Computed values

Crystal  Symmetry  System  Theory  Remark  Result
IrO2  P42/mnm  r2SCAN structure  HSE06 + Boltzmann transport with a constant mean free path  not checked against measurements  transverse Lorentz-force magnetoresistance Δρ/ρ (mean over three axes, B × MFP = 100 T nm) 0.22 %; transverse Lorentz-force magnetoresistance Δρ/ρ (mean over three axes, B × MFP = 1000 T nm) 11 %; three-axis-averaged longitudinal orbital magnetoresistance at Bλ = 100 T·nm 0.11 %; three-axis-averaged longitudinal orbital magnetoresistance at Bλ = 1000 T·nm 6.0 %
gas-phase dissociative ionization e⁻ + SnF(dmamp) → SnF⁺ + dmamp + 2 e⁻  -  dmamp: 1-dimethylamino-2-methyl-2-propoxo  ωB97M-V//ωB97X-D3(BJ)  not checked against measurements  0 K thermochemical limit for the reaction 11.56 eV
a-InGaZnO4 (low density, 4.75 g/cc)  -  Ga atom (bonded to 4 O at 1.81 to 1.99 Å), quenched structure 2, no defects  DFT (r2SCAN)  such values missed their lab check; a learned potential made the glass  C_Q (e²qQ/h) of ⁷¹Ga 26.8 MHz; electric field gradient asymmetry parameter 0.42
HfO2:Y,Ta (3.12 and 3.12 cat%, respectively) in the monoclinic P21/c phase  -  cell and ions relaxed to zero stress, single Hf30YTaO64 SQS cell  DFT (LDA)  not checked against measurements  ΔE relative to the polar Pca2_1 phase -46.4 meV per formula unit
substitutional nitrogen impurity (N_O) in an amorphous oxide of In and Ga in the atomic ratio 1:1  -  at an O site originally bonded to Ga at 1.82 Å, In at 2.03 Å, Ga at 2.11 Å  DFT (r2SCAN)  a learned potential made the glass; not checked against measurements, and a related check on crystals missed; a single hole may be bound too weakly; one site in one model; includes a lasting rearrangement of the glass  effective U of the defect -0.21 eV
gas-phase dissociation AlMe2(dmae) → AlMe(dmae) + CH3  -  dmae: 2-dimethylaminoethoxo  PBE0-D3(BJ)//ωB97X-D3(BJ)  not checked against measurements  ΔE_diss(0 K) 3.54 eV
2H-molybdenum(IV) selenide  -  Al interstitial  hybrid DFT (HSE06)  a lower state may be missing; a charge may not be stable; this method missed its lab check  (2+/3+) defect level above the top of the valence band 0.09 eV; (2+/3+) defect level below the bottom of the conduction band 1.33 eV
monoclinic zirconium oxide  P21/c  P substituting for O, Wyckoff 4e, neighbour shell 3 × Zr + 1 × O, d_avg = 2.21 Å  DFT (r2SCAN)  -  phosphorus Bader net charge at a total defect charge of +5 2.36 e; phosphorus Bader net charge at a total defect charge of +3 1.00 e; phosphorus Bader net charge at a total defect charge of +1 -0.23 e; phosphorus Bader net charge at a total defect charge of -1 -1.35 e